DFT results

When LaVSn intermetallic (space group No. 129) is calculated with r2SCAN, the size of the V NMR quadrupolar coupling CQ is 2.20 MHz, the max. NQR freq. (V) is 0.471 MHz, the tin electric field gradient (Vzz) is 2.08 ×10²¹ V/m² and the asymmetry parameter η of the Sn EFG tensor is 0.00. We ran r²SCAN+U on Na₂Co₅Mo₄O₁₆Cl₄ (space group No. 2) and found that its conduction-band effective mass is 5.20 m_0. When TiV₂Mo intermetallic (space group No. 71) is calculated with r2SCAN, the elastic stiffness constant C44 is 86.5 GPa, the elastic stiffness constant C55 is 66.3 GPa and the elastic stiffness constant C66 is 39.6 GPa. When LaBi2Cu2O4S2 (space group I4/mmm) is calculated with r²SCAN+rVV10, the total DOS at the Fermi energy calculated with SOC is 0.38 per eV per atom. We ran r2SCAN on calcium copper zinc silicide (Ca₃Cu₂Zn₂Si₄) (space group No. 71) and found that its avg. Bader vol. (Ca) is 13.7 Å3, its avg. Bader vol. (Cu) is 15.2 Å3, its avg. Bader vol. (Zn) is 20.8 Å3 and its avg. Bader vol. (Si) is 23.2 Å3. We ran HSE06 on K(HF)2(AsF6) (space group C2/m) and found that its computed direct gap Eg^dir is 8.35 eV and its bandgap calculated with spin–orbit coupling (SOC) is 8.30 eV. We ran r2SCAN on Sr₂Ag₉Zn₆ intermetallic (space group No. 191) and found that its atomic volume is 21.0 A^3/atom. When barium technetium fluoride (BaTcF₆) (space group No. 148) is calculated with r2SCAN, the mean net atomic charge of Ba from Bader analysis is 1.79 e, the mean net atomic charge of Tc from Bader analysis is 2.41 e and the mean net atomic charge of F from Bader analysis is -0.70 e.